Simulation summary

AlB₅As₆ (Pm), biaxial ε∥ = +3%, (100) plane by rev-vdW-DF2 => longest As bond length in the first coordination shell 2.432 Å, strain perpendicular to the (100) plane -1.090 %
MnCr2O4 (F-43m), -1% biaxial strain in the (001) plane by SevenNet-0 (machine-learned potential) => ΔE vs. the undeformed cell 0.700 meV per atom, average of the two in-plane principal stresses (tension taken as positive) -0.966 GPa
Sr₄La₂Mn₆O₁₃ (strontium lanthanum manganese oxide) (Fmmm) by PBE+U => volume 15 Å^3/atom
lithium metal (Fm-3m) by PBE => elastic tensor component C44 11.36 GPa, Hill-averaged Poisson ratio 0.324 [measured: Li (bcc, Im-3m): Poisson's ratio = 0.36]
L12 Ni₃Pt by vdW-DF-C09 => magnetic moment per atom 0.6 μ_B/atom [measured: saturation moment per atom = 0.415 μB (Cu3Au type, 0 K, ordered state)]
ZnAl (R-3m), +2% biaxial strain in the (0001) plane by LDA => calculated Eg 0.0 eV
Sr₂Mn₃F₁₀ (strontium manganese fluoride) (C2/m) by r²SCAN => largest local spin magnetic moment μ_spin 4.610 μB
RuCuCo (Imm2) by PBE => density 10.13 g cm⁻³, average nearest-neighbor distance 2.539 Å, lattice constant a 2.606 Å, lattice constant b 3.586 Å, cell length c 7.845 Å, ⟨d⟩ from the Cu site to its 12 NNs 2.592 Å